Simulation summary

PdSeS(010) slab (Pca2_1, no. 29), thickness t = 17.1 Å
functional: optB88-vdW
work function Φ: 5.25 eV

WAs2(100) slab (C2/m, no. 12), thickness t = 11.9 Å
functional: DFT (PBE)
work function Φ: 4.54 eV